Calculated properties

1. amorphous InGaZnO₄ with a low mass density of 5.53 g cm⁻³, O atom (neighbours In at 2.07 Å (which has 4 O), Zn at 2.12 Å (4 O), In at 2.14 Å (5 O), In at 2.18 Å (5 O); 2.53 Å from the defect) at an O vacancy holding one H (charge +1; as H on metal; the missing O was bonded to 1 In, 1 Ga and 1 Zn; nearest metals Ga at 1.7 Å, Zn at 2.0 Å, In at 2.3 Å, Ga at 2.8 Å and Ga at 3.3 Å): LAK on r2SCAN geometries (remark: such values missed their lab check; a learned potential made the glass; includes a lasting rearrangement of the glass) ¹⁷O C_Q -3.28 MHz, quadrupolar asymmetry 0.81
2. amorphous Ga2O3, O atom (bonded to 3 Ga; 2.84 Å from the defect) at an O vacancy (charge +2; the missing O was bonded to 3 Ga; nearest metals Ga at 2.1 Å, Ga at 2.1 Å, Ga at 2.3 Å, Ga at 2.7 Å and Ga at 3.1 Å): LAK on r2SCAN geometries (remark: such values missed their lab check; a learned potential made the glass) ¹⁷O C_Q 4.24 MHz